According to strained cells' levels (r²SCAN, without spin-orbit coupling), rock-salt InN (Fm-3m, no. 225) has an electrons' deformation potential of 7.1 eV.
At the r²SCAN+rVV10 level, orthorhombic LaGaTe2 (Cmcm, no. 63) (temperature: 300) (remark: without scattering by electrons; metallic, and in good metals electrons carry most of the heat; the lattice part leaves out scattering by electrons, so may be too high) shows a lattice thermal conductivity in its best direction at 300 K by the Boltzmann equation in r2SCAN of 6.09 W/(m K), a mean lattice thermal conductivity with one isotope of each element at 300 K by the Boltzmann equation in r2SCAN of 4.13 W/(m K), a lattice thermal conductivity along a at 300 K by the Boltzmann equation in r2SCAN of 4.13 W/(m K), a lattice thermal conductivity along b at 300 K by the Boltzmann equation in r2SCAN of 1.99 W/(m K) and a lattice thermal conductivity along c at 300 K by the Boltzmann equation in r2SCAN of 6.09 W/(m K).
According to HSE, MnPdCr4S8 (F-43m) has a computed band gap of 0.0 eV.
According to r²SCAN, orthorhombic IrGeAs (Pmn21, no. 31) has a bulk modulus of 167 GPa.
According to r²SCAN, rhombohedral KZn2(BO3)Br2 (R32, no. 155) has a net moment of 0.0 μB/atom.
At the GGA-PBEsol level, LiVAs (P4/nmm) shows a shear modulus of 38 GPa and a Young's modulus of 96 GPa.
At the DD-r²SCANH with spin-orbit coupling level, trigonal NaGeSbTe3 (P3m1, no. 156) shows a computed band gap of 0.8 eV.
At the r²SCAN level, monoclinic HfZrO (P21/c, no. 14) shows a net moment of 0.0 μB/atom.
According to r²SCAN+rVV10, the (201) facet of orthorhombic BaZn3Al2 (Cmcm, no. 63) has a surface energy of 0.9 J/m2.
According to HSE, tetragonal CuAl3As2Se2 (P-4m2, no. 115) has a volume of 22 Å³/atom.
At the r²SCAN level, orthorhombic La2MoN3 (Immm, no. 71) shows a computed band gap of 0.0 eV.
According to r²SCAN, Sc4CoZn3 (P4/mmm) has a density of 5.08 g/cm³, an energy above competing phases of 3 meV/atom, a cohesive energy of 3.55 eV/atom and a states at Fermi level of 0.59 per eV per atom.
According to the bands' velocities (r²SCAN, with PBEsol's spin-orbit correction), hexagonal ScHf5 (P-62m, no. 189) has a plasma energy in r2SCAN, with any correction for spin-orbit coupling of 3.26 eV.
At the r²SCAN level, LuCuO2 (R-3m) shows a density of 7.76 g/cm³, an energy above competing phases of 31 meV/atom and a cohesive energy of 6.05 eV/atom.
According to r²SCAN, of the electrons alone, at long wavelengths, 1:2 ordered perovskite Ba3MgNb2O9 has a birefringence of 0.033 and a refractive index of 2.119.
According to r²SCAN+U, triclinic RaV13O18 (P1, no. 1) has a largest atomic moment of 1.89 μB, a magnetisation of 0.00 T and a lead of parallel spins over the best other order of -122 meV per magnetic atom.
According to GGA-PBEsol, rhombohedral Hf3O (R-3c, no. 167) has a volume of 17 Å³/atom.
According to Boltzmann equation in r²SCAN+rVV10, tetragonal CuIn2AsTe2 (I-4m2, no. 119) has a share of the lattice thermal conductivity that is tunnelling between modes at 300 K by the Boltzmann equation in r2SCAN of 1.00 %, a ratio of the best direction's lattice thermal conductivity to the worst's at 300 K by the Boltzmann equation in r2SCAN of 1.50, a lattice thermal conductivity in its worst direction at 300 K by the Boltzmann equation in r2SCAN of 6.48 W/(m K), a mean width of the phonons, as a share of their frequency, at 300 K by the Boltzmann equation in r2SCAN of 1.40 % and a mean lattice thermal conductivity in r2SCAN with dispersion forces at 300 K of 8.7 W/(m K).
According to an optimally tuned hybrid (PBE-based), Sc2MoO6 (P321) has a tuned share of exact exchange at short range of 19.8 % and a spread of the Wannier function that it's tuned on of 1.20 Å².
According to r²SCAN+rVV10, CdBeSe2 (Pna21) has a net moment of 0.0 μB/atom.
According to Boltzmann equation in r²SCAN, tetragonal Sc2SiSe (I41/amd, no. 141) (temperature: 300) (remark: without scattering by electrons; metallic, and in good metals electrons carry most of the heat; the lattice part leaves out scattering by electrons, so may be too high) has a mean lattice thermal conductivity at 300 K by the Boltzmann equation in r2SCAN of 21.26 W/(m K), a lattice thermal conductivity in its worst direction at 300 K by the Boltzmann equation in r2SCAN of 16.22 W/(m K) and a ratio of the best direction's lattice thermal conductivity to the worst's at 300 K by the Boltzmann equation in r2SCAN of 1.47.
According to r²SCAN+rVV10, rhombohedral Zr2PSe2 (R-3m, no. 166) has an energy of formation of -1.6 eV/atom.
At the HSE level, zinc-blende BeS (F-43m, no. 216) (temperature: 300) shows a lattice thermal conductivity in its best direction at 300 K by the Boltzmann equation in HSE06 of 168.79 W/(m K), a mean lattice thermal conductivity with one isotope of each element at 300 K by the Boltzmann equation in HSE06 of 183.67 W/(m K), a share of the heat-carrying phonons' scattering that is by four-phonon collisions at 300 K by the Boltzmann equation in HSE06 of 5.4 %, a free path beyond which half of the heat is carried at 300 K by the Boltzmann equation in HSE06 of 214.1 nm, a lattice thermal conductivity along a at 300 K by the Boltzmann equation in HSE06 of 168.79 W/(m K) and a lattice thermal conductivity along b at 300 K by the Boltzmann equation in HSE06 of 168.79 W/(m K).
At the PBEsol, from the Fermi surface level, tetragonal Er2Ni2Sn (P4/mbm, no. 127) shows a mean plasma frequency of 4.18 eV.